First-principles data

Ga$_{4}$InAsSb$_{4}$ [R3m, #160], neutral As$_{\mathrm{Sb}}$ center (site 4 of 4), 30-site supercell, all Δμ = 0 relative to the elemental phases; r²SCAN; defect formation energy: -0.21 eV
GaIn$_{3}$Se$_{3}$S, neutral V$_{\mathrm{Se}}$ center (site 3 of 3) in a sheet, 32-site supercell, all Δμ = 0 relative to the elemental phases; HSE06; defect formation energy: 2.16 eV
AlIn$_{5}$N$_{5}$As [P1, #1], neutral O$_{\mathrm{i}}$ center, 24-site supercell, all Δμ = 0 relative to the elemental phases; LDA (remark: doubtful: it includes the strain energy of another functional's geometry); defect formation energy: -1.03 eV
Ni2Cu4Al9 [P-3m1], neutral Al-on-Cu antisite (next to 8 Al and 3 Cu), 45-atom cell, from the pure elements; HSE06 (remark: doubtful: it includes the strain energy of another functional's geometry); defect formation energy: 2.11 eV
Cu$_{2}$Pt$_{2}$Y [I4/mmm, #139], neutral V$_{\mathrm{Pt}}$ center, 25-site supercell, all Δμ = 0 relative to the elemental phases; HSE06 (remark: doubtful: it includes the strain energy of another functional's geometry); defect formation energy: 1.55 eV
AlGa$_{5}$N$_{5}$As [Cm, #8], neutral As$_{\mathrm{Ga}}$ center (site 5 of 5), 36-site supercell, all Δμ = 0 relative to the elemental phases; SevenNet-l3i5 (machine-learned potential); defect formation energy: 1.93 eV
WPd2Ag [P4/mmm], neutral Ag-on-Pd antisite, 32-atom cell, from the pure elements; r2SCAN+SOC (remark: doubtful: it includes the strain energy of another functional's geometry); defect formation energy: 0.94 eV
MgLa2Sn9 [P4/mmm], neutral Mg-on-Sn antisite (site 2 of 4), 24-atom cell, from the pure elements; optB86b-vdW (remark: doubtful: it includes the strain energy of another functional's geometry); defect formation energy: 0.33 eV